Compound & Case & Theory & Remark & Result \\
\hline
hydroxylated (0001) surface of α-Al$_2$O$_3$ with a bridging OH density of 15.3 nm⁻² & Ta atom (bonded to 5 Cl, and to O of the surface) of intact adsorbed TaCl5, coverage 0.73 per nm² & HSE06 ΔSCF on r2SCAN+rVV10 geometries & its lab check passed, but had no case like this; its calibration, in a metal, may not carry over; a bond of the surface opens; less sure, as electrons probably drifted into a level that the hole pulls down; less sure for a transition metal in a compound & Ta 4f7/2 XPS binding energy referred to the vacuum level of the surface before adsorption and calibrated to a single measured peak 31.45 eV \\
clean, distorted cubic TaN(100) surface & surface Ta atom (bonded to 5 N, and to Cl of the adsorbate; 0.6 Å below the adsorbate-free surface's top heavy atom; one of 4 alike) beside reacted SiCl4 (split into Si (on N) and 4 × Cl (on Ta)), coverage 0.65 per nm² & r2SCAN ΔSCF on r2SCAN+rVV10 geometries & its lab check passed, but had no case like this; the thin slab distorts; the surface is metastable, as it has a lower form; the slab is probably too thin, so it may be 0.4 eV off; its calibration, in a metal, may not carry over; other products may be lower & Ta 4f7/2 XPS peak position on a Fermi-referenced binding-energy scale calibrated with one measured line 23.97 eV \\
dried non-crystalline SiO$_2$ with strained, surface-exposed Si and free OH at an areal density of 1.4 nm⁻² & Ta atom (bonded to 5 Cl, and to O of the surface) of intact adsorbed TaCl5, coverage 0.69 per nm² & r2SCAN ΔSCF on r2SCAN+rVV10 geometries & its lab check passed, but had no case like this; one small patch, and a learned potential made the glass; the surface is metastable, as it has a lower form; its calibration, in a metal, may not carry over; at best metastable, as a reacted form is lower; a bond of the surface opens; less sure for a transition metal in a compound & Ta 4f7/2 XPS binding energy referred to the vacuum level of the surface before adsorption and calibrated to a single measured peak 31.53 eV \\
adsorbate-free Ta(110) & surface Ta atom (bonded to 10 Ta, and to O of the adsorbate; level with the adsorbate-free surface's top heavy atom; one of 3 alike) beside the adsorbed product of the step Ru(dmbd)(CO)3 → Ru(dmbd)(CO)2* + CO* (dmbd = 2,3-dimethylbutadiene), coverage 0.81 per nm² & r2SCAN ΔSCF on r2SCAN+rVV10 geometries & its lab check passed, but had no case like this; the product may have lower forms & Ta 4f7/2 XPS peak position on a Fermi-referenced binding-energy scale calibrated with one measured line 22.18 eV; Ta 4f7/2 BE shift from the substrate signal 0.61 eV; initial-state term of ΔE$_B$(Ta 4f7/2) relative to the substrate line 0.72 eV; ΔBE_final(Ta 4f7/2) vs. substrate peak -0.11 eV \\